Compound, Space group, Case, Method, Remark, Result
second transition state in the aqueous oxidation of the Si-H bond of Si(OSiH3)3-H (a cluster model of silicon's native oxide) by H2O2 with HF, -, "3 further explicit waters, etchant at 1 mol/L, its parts already together, multistep oxidation; at this point: H-O forms, Si-H breaks, O-O breaks and H transfer", ωB97M-V/SMD//B3LYP-D4, -, Si-H Wiberg bond order (bond to the leaving group) 0.52; intrinsic atomic orbital charge on the central Si 1.70 e; intrinsic atomic orbital charge on the leaving H -0.17 e
reaction Cu(dmap)2* → Cu(CH3N(CH3)CH2C(CH3)O)(dmap)* + H* on Al-terminated θ-CuAl2(001) precovered with 5.5 CH3 per nm², -, "1.83 nm² cell, dmap: 1-dimethylamino-2-propoxide", rev-vdW-DF2, "the surface itself rearranges; the layer rearranges into a higher form than its reference, and a lower one may exist", C-H distance in the transition state (breaking bond) 2.20 Å; magnitude of the transition state's imaginary frequency (rigid slab) 300 cm-1; net Bader charge on the adsorbate in the transition state -2.80 e; zero-point correction to the forward barrier -0.23 eV
gas-phase reaction Ru(allyl)2(CO)2 → Ru(allyl)2(CO) + CO, -, -, PBE0-D3(BJ), this method missed its lab check, bond dissociation enthalpy at 298 K 166.3 kJ/mol; reaction entropy at 298 K and 1 bar 157 J/(mol K)
polar orthorhombic ZrO2 (space group Pca2_1) with 3.12% of the cations replaced by Sc and 1.56% of the anions replaced by F, -, "σ = 0, Zr31ScO63F SQS (one configuration), monodomain, direction 1 = longest axis, direction 3 = +P defined from the fluorite structure", DFT (PBEsol), not checked against measurements, "piezoelectric constant d33 -2.3 pm/V; piezoelectric constant d31 -2.3 pm/V; piezoelectric constant d32 -3.0 pm/V; piezoelectric constant d15 -3.2 pm/V; piezoelectric constant d24 9.2 pm/V; piezoelectric constant d33,f of a clamped film (along c) -4.09 pm/V"
the Al vacancy on Al-terminated L12 Al3Zr(110), -, "ideal cut, lowest-energy termination", r²SCAN + transition-state theory with r²SCAN vibrations, this method missed its lab check on pure metals' adatoms, "log10 of the defect's own diffusion coefficient in cm²/s at 300 °C (along [001]) -10.2; log10 of the surface mass-transport diffusivity δD in cm³/s at 100 °C (along [001], stoichiometric crystal) -28.2; log10 of the surface mass-transport diffusivity δD in cm³/s at 300 °C (along [001], stoichiometric crystal) -21.7; log10 of the surface mass-transport diffusivity δD in cm³/s at 400 °C (along [001], stoichiometric crystal) -19.9"
clean Cu(111), -, "reaction C6H9* + H2O → hexyne + OH* at a full inhibitor layer of 3-hexyne (bound by hexyne → C6H9* + ½ H2; 2.7 per nm²), A = 1.48 nm² per cell", r²SCAN+rVV10, this method missed its lab check on layers' densities and losses; a higher saddle may lie on the way, activation barrier (from the adsorbed state) 0.61 eV; transition-state energy (relative to the separated reactants) 0.21 eV
Ca2Pt2Ge, C2/c, "r2SCAN structure, axes b < c < a", PBEsol + Boltzmann transport with a constant relaxation time, the same calculation in r2SCAN missed its lab check on Hall coefficients for a constant mean free path; the mean Hall coefficient's sign depends on the scattering that is assumed; so anisotropic that a polycrystal's value can lie far from the mean, ordinary weak-field Hall coefficient at 295 K (negative if electron-like) (averaged over directions) 0.128 ×10⁻¹⁰ m³/C
the reaction Al(C2H5)2(MeCp)* → Al(C2H5)2* + (MeCp)* on Al/Sc-terminated Al3Sc(111), -, -, harmonic transition-state theory on rev-vdW-DF2, this method missed its lab check on barriers, "log10 of the forward rate constant in s⁻¹ (200 °C) 11.2; log10 of the forward rate constant in s⁻¹ (300 °C) 11.5; log10 of the forward rate constant in s⁻¹ (400 °C) 11.7; log10 of the backward rate constant in s⁻¹ (300 °C, per site at unit coverages) 3.0; log10 of the reaction probability per collision from the gas (300 °C) 0.0"
"Ga:Hf0.5Zr0.5O2 in the antipolar Pbca phase, 6.25 cation% Ga, with compensating V_O on 1.56% of O sites", -, "0% biaxial strain relative to the polar phase's (001) plane, lowest-energy orientation for this phase, one Hf15Zr15Ga2O63 SQS cell", DFT (PBEsol), not checked against measurements, theoretical band gap (counting any defect levels) 3.60 eV
gaseous Ru(CO)(PH3)⁺, -, "doublet, cation of: carbonyl(phosphine)ruthenium", ωB97X-D3(BJ), -, zero-point energy 1.004 eV; lowest harmonic wavenumber 72 cm-1; highest harmonic wavenumber 2537 cm-1
surface reaction CH2C(C)C_ads → CHC(C)C_ads + H_ads on single-crystal Ru(10-15), -, -, optB88-vdW//rev-vdW-DF2, the same calculation in rev-vdW-DF2 missed its lab check, activation barrier from the adsorbed reactant 1.19 eV
clean TiN(100), -, "reaction SiMe3Cl → SiMe3* + Cl* (SiMe3Cl = chlorotrimethylsilane), A = 1.16 nm² per cell", optB88-vdW//r²SCAN+rVV10, r2SCAN+rVV10 missed its lab check on barriers; its electronic state is in doubt, activation barrier (from the adsorbed state) 0.88 eV; transition-state energy (relative to the separated reactants) 0.17 eV
glassy In2O3, -, "O atom (bonded to 4 In; to 3 In without the defect; 3.08 Å from the defect) at an O vacancy (charge 0; the missing O was bonded to 4 In; nearest metals In at 1.6 Å, In at 1.8 Å, In at 2.2 Å, In at 2.5 Å and In at 3.6 Å)", r2SCAN meta-GGA, not checked against measurements; a learned potential made the glass; with the core hole its sign may differ, initial-state O 1s binding-energy shift (relative to its element's mean in the defect-free film) -0.04 eV; initial-state O 1s binding-energy shift (relative to the same atom without the defect) 0.15 eV
S interstitial inside the layer of free-standing monolayer 2H-WS2, -, -, HSE06 hybrid DFT, the same atoms are lower as another defect; such values missed their lab check, transition level above valence band (+2/+1) -0.27 eV; transition level below conduction band (+2/+1) 2.63 eV; transition level relative to the vacuum level (+2/+1) -6.38 eV; transition level above valence band (+1/0) 0.49 eV; transition level below conduction band (+1/0) 1.87 eV; transition level relative to the vacuum level (+1/0) -5.62 eV
ferroelectric orthorhombic zirconium dioxide, -, point defect Ru_Zr, r2SCAN meta-GGA, -, "distance from the Ru atom to its nearest neighbour, O (charge -2) 2.09 Å; displacement of the Ru atom from the lattice site (charge -2) 0.46 Å; distance from the Ru atom to its nearest neighbour, O (charge -4) 2.02 Å; displacement of the Ru atom from the lattice site (charge -4) 1.01 Å"
[VOCl2(OH)2]2− in water, -, "trigonal bipyramidal, doublet", ωB97M-V/SMD//B3LYP-D4 with 12 explicit outer waters, -, total intrinsic atomic orbital charge on the outer waters -0.47 e
"hydroxylated monoclinic HfO2(-111), with 2.3 terminal OH and 2.3 bridging OH per nm²", -, "loss peak (mostly the O-H stretch of OH bonded to Hf) in the infrared difference spectrum (after less before, reacting groups only, field normal to the surface, 20 cm-1 line width) of the step O-H* + WF6 → O-WF5* + HF, 1.3 nm² cell", r²SCAN+rVV10, such values missed their lab check in r2SCAN+rVV10; the product may have lower forms, harmonic wavenumber 3809 cm-1
"In-Ga-Zn oxide (amorphous, 3:1:1 metal atomic ratio)", -, "O atom (bonded to 2 In and 1 Ga; 2.65 Å from the defect) at an O vacancy (charge +2; the missing O was bonded to 3 In; nearest metals In at 2.6 Å, In at 2.6 Å, In at 2.7 Å, In at 3.1 Å and In at 3.5 Å)", LAK on r²SCAN geometries, such values missed their lab check; a learned potential made the glass, quadrupole coupling C_Q of ¹⁷O 4.24 MHz
[GeCl(OH)3] in aqueous solution, -, singlet tetrahedral complex, B3LYP-D4/C-PCM with 12 explicit outer waters, -, mean bond length from Ge to Cl 2.161 Å; mean bond length from Ge to hydroxide 1.769 Å; number of hydrogen bonds donated to the outer waters 3; number of hydrogen bonds accepted from the outer waters 3
gaseous BCl2(NHtBu), -, name: (tert-butylamino)dichloroborane, ωB97M-V//ωB97X-D3(BJ), not checked against measurements; the ion is at best metastable; a dipole-bound anion wouldn't show in this basis, adiabatic electron affinity -0.69 eV
"Si(100)-(2×1), with one Cl on each dimer atom", -, "C atom (in C2H4O; bonded to H, O and C, and to Si of the surface) of reacted MeCHO (inserted into a surface Si-Si bond), coverage 0.85 per nm²", HSE06 ΔSCF on r²SCAN+rVV10 geometries, other products may be lower, "core-level C 1s binding energy (from the vacuum level of the adsorbate-free surface, calibrated to one measured line) 291.03 eV"
wurtzite AlN with Zn on 16.7% of the cation sites and Ti on 16.7% of the cation sites, -, "stress-free, one quasi-random Al32Zn8Ti8N48 cell, uniform polarization reversal through the layered hexagonal structure", r²SCAN+rVV10, -, mean travel of the anions relative to the cations 1.173 Å; effective charge of an anion over its travel -2.99 e
Mo(NO)* on Mo(321), -, -, rev-vdW-DF2, "a ligand is bound by another atom than usual; some starts fell apart, so it may be short-lived", net Bader charge on the adsorbate -1.19 e; work function change on adsorption (one adsorbate per 1.11 nm²) 0.08 eV; highest harmonic wavenumber of the adsorbate 561 cm-1
wurtzite ZnO, -, "(0001) film at 0% biaxial strain, uniform polarization reversal through the layered hexagonal structure", HSE06 on r²SCAN+rVV10 geometries, -, theoretical band gap (at the transition state) 2.86 eV